{"formula": "MgPd6Sb2", "sg": "C2/m", "xc": "DFT-r2SCAN", "DOS at E_F [per eV per atom]": 0.39}